According to DFT-r2SCAN, a neutral Pd-on-Co antisite in tetragonal CoPd6Zn [P4/mmm] (calculated in a cell of 32 atoms) has a mean density of states in a window of roughly ±0.4 eV centred on EF of 0.882 states/eV per atom, a DOS spin polarization near EF of -20.74 %, a net spin magnetic moment per cell of 10.71 μ_B and a maximum site-projected spin moment of 2.352 μ_B.

According to HSE03, a (3 1 1)-oriented beta-W surface (5.9 Å slab) has a theoretical energy gap of 0.00 eV. When bulk W (β, Pm-3n) is measured, the band gap is 0 eV (a metal, no gap).

According to HSEsol+SOC, a (0 1 0)-oriented monoclinic VAu surface [P21/m] (5.5 Å slab) has a theoretical energy gap of 0.00 eV.

At the DFT-HSE06 level, LaTaN2O [Pmc21] shows a lattice parameter along the a axis of 4.071 Å, a cell length b of 5.667 Å, a c-axis length of 5.742 Å, a calculated density of 9.124 g/cm³, an average nearest-neighbor distance of 2.068 Å and a shortest interatomic contact of 1.914 Å.

At the DFT-r2SCAN level, a sheet of ScBiSb2Se6 (remark: doubtful) shows an ionization energy of 5.53 eV.

According to DFT-PBEsol, orthorhombic Co5Cu7 [Cmmm] has a net magnetization of 0.64 μB/atom.

According to DFT-PBEsol, the (11-20) surface of CoNi4Cu3 [P3m1] (6.2 Å film) has a net magnetization of 0.52 μB/atom.

According to SG4, a (1 0 0)-oriented tetragonal ordered Cs0.5Rb0.5HCl2 surface [I422] (7.2 Å slab) has an ionization energy of 6.88 eV.

At the DFT-HSE06 level, a (1 0 0)-oriented tetragonal RhPt3 surface [I4/mmm] (5.8 Å slab) shows a theoretical energy gap of 0.00 eV.

At the MACE-MPA-0 (machine-learned potential) level, MnSnPb [Ima2] shows a Voigt–Reuss–Hill shear modulus of 22.97 GPa, an isotropic Young's modulus in the Voigt–Reuss–Hill (VRH) scheme of 59.06 GPa, a maximum phonon frequency at Γ (simulation cell) of 124.5 cm⁻¹, a formation energy referenced to the I4/mcm phases of MnSn2 and MnPb2 of 27.73 meV/atom, a ν_VRH of 0.286 and a polycrystalline P-wave velocity of 2.865 km/s.

According to DFT-r2SCAN, Ge substituting for Si (site 4 of 4) in IrPt2PdSi4 [Pm] (12.5% Ge) has a mean density of states in a window of roughly ±0.4 eV centred on EF of 0.228 states/eV per atom.

According to DFT-HSE06, tetragonal ordered PbS0.25Te0.125Se0.625 [I4/mmm] has a formation energy referenced to the P4/mmm phases of Pb4STe3 and Pb4SSe3 of 8.004 meV/atom.